DFT results

SG4 gives ordered Ge0.5Si3.5C [R3m, rhombohedral] (at a pressure of 6 GPa) a volume of 15.1 Å^3/atom. DFT-r2SCAN gives ordered Ba0.25Sr0.75HN [Imm2, orthorhombic] an average distance between Ba and its 10 nearest neighbours of 2.780 Å. DFT-r2SCAN gives C15 TaV2 [Fd-3m, cubic] (remark: doubtful) a λep of 1.188 and an electronic MFP λe (T = 300 K) of 1.334 nm. DFT-PBEsol gives LaYAg2Te4 [P2_1, monoclinic] a formation enthalpy of -0.92 eV/atom. DFT-HSE06 predicts that Sr2MgBi2 [Cmc2_1, orthorhombic] has a calculated bandgap of 0.98 eV. DFT (LDA) gives NbPt2 [Immm] a formation enthalpy of -0.72 eV/atom. DFT (LDA) predicts that MgZr3 [I4/mmm, tetragonal] (remark: without LO-TO splitting) has a top zone-centre optical mode of 275 cm-1. DFT-PBEsol gives Sr2AuAs [Fm-3m, cubic] a formation enthalpy of -0.95 eV/atom.